According to r2SCAN, rhombohedral MgTi4Co5 (R-3m, rhombohedral) has a net spin moment of 0.30 Bohr magnetons per atom.
At the r2SCAN+rVV10 level, a (10-14)-oriented surface of rhombohedral Zr2Nb2C3 (R-3m, rhombohedral) shows a surface energy γ of 2.71 J/m^2.
At the the bands' velocities (r2SCAN, with PBEsol's spin-orbit correction) level, CaAuIn2 (Cmcm) shows a r²SCAN intraband plasma frequency with spin-orbit coupling correction, if any of 4.34 eV.
At the r2SCAN level, a (101)-oriented surface of monoclinic Hf5O2N5 (C2/m, monoclinic) shows an E_vac − EF of 3.61 eV.
At the HSE06 level, rhombohedral ZnAl10O16 (R3m, rhombohedral) shows a lattice contribution to the thermal conductivity at 300 K, maximum over all directions (Boltzmann transport, HSE06) of 21.64 W/m·K and a HSE06 isotope effect P = κ_pure/κ_nat − 1 on the lattice thermal conductivity at 300 K of 2.56 %.
According to r2SCAN+rVV10, Ag2(NO3)Cl (Pnma) has a density of 5.16 g/cm³, a formation energy with respect to competing phases of -2 meV per atom and a cohesive energy of 3.44 eV per atom.
According to r2SCAN+U, ScV2O6 (Cm) has a shear modulus of 36 GPa and a modulus of elasticity of 100 GPa.
At the PBEsol level, cubic Sc4RhIn (F-43m, cubic) shows a shear modulus of 34 GPa and a modulus of elasticity of 89 GPa.
According to HSE06, Ti3SnO8 (Immm) has a V/N of 10.7 Å³/atom.
According to HSE06, LiNbO3-type zinc metastannate has a calculated smallest direct band-gap energy Eg,dir of 3.20 eV, a calculated energy gap including spin-orbit interaction of 3.19 eV, a density of 6.87 g/cm³ and a formation energy with respect to competing phases of 42 meV per atom. As measured, it has a band gap of 3.4 eV.
At the r2SCAN with the coupling to phonons level, orthorhombic ZrNb2C3 (Immm, orthorhombic) shows a γ (r2SCAN) of 7.46 mJ/(mol K²).
According to r2SCAN, hexagonal CaGdPd2As2 (P63/mmc, hexagonal) has a formation enthalpy of -1.18 eV per atom.